Computed values

formula, system, functional, remark, result
cleavage of the In–As bond by H3PO4 in water for the InCl2(H2O)-AsH2 cluster model of InAs, "3 additional explicit waters, etchant concentration 1 mol/L, via initial coordination of the entering group to the metal", ωB97M-V/SMD//B3LYP-D4, this method missed its lab check; includes the metal's uptake of water; the metal may hold too few waters, "Gibbs energy of the first intermediate relative to the separated reactants (with the bond whole and a new group other than water on the metal, 25 °C) -8.6 kJ/mol; Gibbs energy of the second transition state relative to the separated reactants (2 H transfers, 25 °C) 59.4 kJ/mol"
splitting of the Si–Si bond of the SiGe model cluster SiF3-Si(SiH3)2GeH3 on reaction with the F⁻ anion under aqueous conditions, "plus 3 explicit H2O, etchant conc. 1 M, proceeding associatively", r²SCAN-D4/SMD//B3LYP-D4, this method missed its lab check, "Gibbs energy of the first intermediate relative to the separated reactants (adduct, 25 °C) -24.7 kJ/mol; Gibbs energy of the second transition state relative to the separated reactants (Si-O forms, 25 °C) -4.2 kJ/mol; Gibbs energy of the second intermediate relative to the separated reactants (adduct, 25 °C) -16.8 kJ/mol; Gibbs energy of the third intermediate relative to the separated reactants (with the bond broken and a new group on the center, 25 °C) -7.9 kJ/mol; Gibbs energy of the product complex relative to the separated reactants (25 °C) -115.0 kJ/mol"
aqueous-phase HF2⁻ attack cleaving the Hf–N linkage of the Hf(OH)3-NHHf(OH)3 cluster representing an oxidized hafnium nitride surface, "3 additional explicit waters, etchant concentration 1 mol/L, via initial coordination of the entering group to the metal", ωB97M-V/C-PCM//B3LYP-D4, "this method missed its lab check; includes the metal's uptake of water; the metal may hold too few waters; forms with a further bridge, which can be much lower, were left out", "Gibbs energy of the first intermediate relative to the separated reactants (with the bond whole and a new group other than water on the metal, 25 °C) -246.1 kJ/mol; Gibbs energy of the second transition state relative to the separated reactants (Hf-F forms, 25 °C) -217.4 kJ/mol; Gibbs energy of the second intermediate relative to the separated reactants (with the bond whole and a new group other than water on the metal, 25 °C) -296.3 kJ/mol; Gibbs energy of the product complex relative to the separated reactants (25 °C) -356.4 kJ/mol"